Crystal; Space group; System; Method; Remark; Result
YPd7; Fm-3m; neutral vacant yttrium site (VY), Pd-rich limit, 32-atom supercell; DFT (r2SCAN); doubtful; formation energy E_f 0.9 eV
V2Fe3Al; -; (101) film, about 11 Å thick ({310} on the underlying cubic axes), with Ni for the outermost Fe; DFT-PBEsol; doubtful; "DOS within ~0.2 eV of EF 0.882 states/eV per atom; spin polarization near the Fermi level 10.26 %; largest on-site spin moment 0.846 μB"
Rb3OI; P63/mmc; (11-20)-oriented surface, slab thickness = 11.6 Å; DFT-PBEsol; -; E_vac − E_CBM 1.2 eV
CdZn4SeTe4; Cm; neutral vacant tellurium site (VTe) (site 1 of 4), 30-atom supercell, elemental reference states; DFT (r2SCAN); -; formation energy E_f 3.1 eV
AgCd2AlO4; I-42m; (100)-oriented surface, slab thickness = 10.1 Å; r²SCAN+rVV10; -; E_vac − E_CBM 6.0 eV
Au6InBi5; R32; -; DFT-PBEsol; -; formation enthalpy -0.1 eV per atom
La5Ir2Sn; Fmmm; lead on the tin site (PbSn), site fraction 1/4; r²SCAN+SOC; -; substitution energy E_sub 0.1 eV
Be2Zn3Se5; R3m; (11-20)-oriented surface, slab thickness = 5.8 Å; sX-LDA; -; calculated electronic band gap 2.7 eV
Mg3ZnAl; C2/m; -; OFR2; doubtful: it includes the strain energy of another functional's geometry; formation enthalpy 0.0 eV per atom
Cr3Rh4; C2/m; manganese on the chromium site (MnCr) (next to 5 Cr and 7 Rh), doped with 16.7% manganese; SOGGA11; -; "DOS within ~0.4 eV of EF 1.224 states/eV per atom; spin polarization near the Fermi level -1.09 %; cell spin magnetic moment 0.861 μB; largest on-site spin moment 1.574 μB"
Mn2FeCo; -; (11-20) film, about 7 Å thick, with Ti for the outermost Mn; DFT-PBEsol; doubtful; "DOS within ~0.2 eV of EF 1.337 states/eV per atom; spin polarization near the Fermi level -2.87 %; largest on-site spin moment 2.653 μB"
La3Cu2Sn2; Immm; (100)-oriented surface, slab thickness = 10.9 Å; BEEF-vdW; -; net magnetization 0.2 μB per atom
Rb2InBiBr6; R3; -; PET-MAD-S 1.6 (machine-learned potential); -; formation enthalpy -1.4 eV per atom
Pd8Zn2As; Immm; (001)-oriented surface, slab thickness = 19.7 Å; DFT-PBEsol; -; calculated electronic band gap 0.0 eV
AlB3As4; R3m; tellurium on the arsenic site (TeAs) (site 4 of 4), site fraction 1/16; hybrid DFT (HSE06); -; "calculated width of the largest electronic gap close to EF 0.618 eV; calculated HOMO-LUMO energy gap ΔEHL 0.000 eV"
KLiZnO2; C2/m; -; hybrid DFT (HSE06); -; calculated electronic band gap 3.9 eV